DFT results

We ran the RPA on formation and cohesion (on r2SCAN's orbitals) on c-BP and found that its RPA cohesive energy is 4.98 eV per atom and its E_f (RPA) is -0.52 eV per atom. Experiment gives it a cohesive energy of 5.04 eV per atom (heats of formation) and a formation enthalpy of -29 kcal/mol, or -0.629 eV/atom (cubic, 295 K, from violet phosphorus).